We ran r²SCAN+rVV10 on a shorted capacitor of polar (Pca21) Hf0.5Zr0.5O2 (001) between W(110) electrodes (8 cation planes thick, ordered alloy, bcc W strained to fit the film, abrupt single-domain model, polarization counted from cubic fluorite, with 1/2 O removed for each outermost cation at its top interface) (remark: not checked against measurements) and found that its difference between the polarities in the two interfaces' mean electron barrier (polarized up minus down) is -0.48 eV, its energy difference between the polarities (polarized up minus down) is 0.22 J/m² and its voltage on the top electrode that makes both polarities equally stable (to first order) is -0.20 V.